Simulation summary

Ga<sub>3</sub>In<sub>3</sub>P<sub>5</sub>As [Pm], tin dopant on a gallium site (site 1 of 3), 1 out of 6
functional: MACE-MPA-0+D3(BJ) (machine-learned potential)
substitution energy E<sub>sub</sub>: 0.85 eV

BiMgBaF [P4/nmm], silver dopant on a magnesium site, 1 out of 8
functional: r2SCAN+rVV10
remark: doubtful: it includes the strain energy of another functional's geometry
substitution energy E<sub>sub</sub>: 1.26 eV

Zn<sub>7</sub>Nb<sub>6</sub> [R-3m], indium dopant on a zinc site (6-fold site), 1 out of 28
functional: WC
remark: doubtful: it includes the strain energy of another functional's geometry
substitution energy E<sub>sub</sub>: 0.54 eV

PtRh<sub>2</sub>YB [P2/m], hafnium dopant on an yttrium site, 1 out of 6
functional: SG4
remark: doubtful: it includes the strain energy of another functional's geometry
substitution energy E<sub>sub</sub>: 0.55 eV